DFT results

| crystal | space group | system | functional | remark | result |
|---|---|---|---|---|---|
| the aqueous cleavage of the Ge-O bond of GeF3-OSiH3 (a cluster model of SiGe's oxide) by water | - | 3 further explicit waters, in pure water, associative path | ωB97M-V/C-PCM//B3LYP-D4 | this method missed its lab check | Gibbs free energy barrier at 25 °C (largest rise from the reactants or any preceding minimum) 44.7 kJ mol⁻¹; log10 of the per-bond transition state theory rate in s⁻¹ at 25 °C in pure H2O 5.0 |
| ferroelectric LN | R3c | Mg substitutional on Nb (MgNb), chemical potentials referenced to the elemental phases | DFT-HSE06 | a hybrid suits this metal reservoir poorly; not checked against measurements | formation energy (EF = Eg/2) 4.74 eV; ground-state defect charge for EF − EV = Eg/2 -3 e; formation energy at the VBM for charge state +2 3.90 eV; formation energy at the VBM for charge state +1 5.08 eV; formation energy at the VBM for charge state -3 12.58 eV |
| PMe3 adsorbed on hydroxylated α-Al2O3(0001), with 15.3 bridging OH per nm² | - | coverage 0.73 per nm², intact | RPBE-D3//r2SCAN+rVV10 | not checked against measurements | Ead (negative values indicate attraction to the surface) -0.63 eV |
| amorphous oxide of In and Ga in the atomic ratio 1:1 | - | O atom (neighbours Ga at 1.84 Å (which has 5 O), In at 2.10 Å (5 O), In at 2.14 Å (6 O)), pristine, quenched model 2, 1 eV broadening, energies calibrated against the measured ZnO peak | LAK with a full core hole on r2SCAN geometries | such values missed their lab check; a learned potential made the glass | oxygen K-edge XAS onset (0.25 Mb cross-section threshold) 532.16 eV; O K-edge absorption centroid position in the 528–548 eV window 538.35 eV; O K-edge NEXAFS peak position (1st of 2) 534.1 eV; position of the 2nd of 2 oxygen K-edge absorption peaks 537.8 eV |
| a free-standing (011) film of 12 cation layers cut from polar orthorhombic (Pca21) HfO2 | - | polar axis c, with 1 × (OH⁻ added on the positive face and H⁺ added on the negative face) per 37 Å² cell | r2SCAN+rVV10 | not checked against measurements | average Bader charge per cation in cation layer 7 from the P+ surface 2.66 e; average Bader charge per cation in cation layer 8 from the P+ surface 2.66 e; average Bader charge per cation in cation layer 9 from the P+ surface 2.66 e; average Bader charge per cation in cation layer 10 from the P+ surface 2.66 e; average Bader charge per cation in cation layer 11 from the P+ surface 2.67 e; average Bader charge per cation in cation layer 12 from the P+ surface 2.61 e |
| near-interface Si dangling bond with three C back-bonds at Al2O3/4H-SiC(0001) | - | 0.9 Å into the 4H-SiC from interface 1, the Si face, (0001), of 4H-SiC against Al2O3, total charge 0, reaction: Si• + H2 → Si-H + H | RPBE | one path at one site in one model; the H2 is bound to the site; the same calculation in HSE06 missed its lab check | EIS relative to neutral DB + H2(g) 1.24 eV; reaction energy from isolated reactants to isolated products 1.08 eV |
| single Sn atom inserted into an organosilicate glass network (SiCOH) with a 2:3 ratio of methyl groups to Si atoms | - | midgap Fermi level | PBEsol on r2SCAN geometries | not checked against measurements; the glass is a bond-switching model; a higher charge may be more stable; no lower charge was tried | most stable charge state 0.00 e |
| amorphous mixed oxide of indium, gallium and zinc in the atomic proportions 1:2:1 | - | Zn atom (bonded to 4 O; 3.71 Å from the defect) at an O vacancy holding two H (charge +2; as one H on metal and a hydroxyl; the missing O was bonded to 1 In, 2 Ga and 1 Zn; nearest metals Ga at 1.7 Å, Ga at 2.2 Å, In at 2.4 Å, Zn at 2.5 Å and Zn at 3.6 Å) | HSE06 on r2SCAN geometries | such values missed their lab check; a learned potential made the glass | ⁶⁷Zn C_Q 17.7 MHz |
| m-zirconium oxide | - | Te substitutional on O (TeO), at the O site with 4 Zr neighbors (average distance 2.21 Å), spin moment 1 μB in the +5 charge state and 0 μB in the +4 charge state, with the +4 charge state in a metastable structure | DFT-HSE06 | it has rearranged away from the named sites; one charge is never the lowest (negative U); an unsure charge correction | charge-state transition level (5+/4+) referenced to the VBM 1.33 eV; charge-state transition level (5+/4+) under the CBM 3.96 eV |
| gaseous TiCl4(OMe2)⁺ | - | doublet, cation of: tetrachloro(dimethyl ether)titanium | ωB97X-D3(BJ) | - | highest Hirshfeld atomic spin density on any Cl atom 0.54; Hirshfeld spin population on the dimethyl ether ligand 0.00 |
| zinc blende gallium(III) arsenide | F-43m | antisite Ga on the As sublattice (GaAs), charge -1, spin 1/2, about C3v symmetry, nucleus: As with 4 Ga at 2.45 to 2.46 Å, 8.09 Å from the atom with the most spin, mean of 3 alike | DFT-HSE06 | the isotropic part lacks core polarization; in a test radical the isotropic part was over 25% off the all-electron value | A_iso(⁷⁵As) 13.3 MHz; axial component T of the As-75 hyperfine tensor (A∥ = a_iso + 2T) 5.76 MHz |
| monoclinic gallia | - | P substitutional on Ga (PGa), charge +2, at a 4-fold site of Ga, Cs symmetry, local vibrational mode: the 3rd highest of 4 | PBEsol at r2SCAN's lattice | its lab check passed, but had no case like this | mode frequency (harmonic) 936 cm-1 |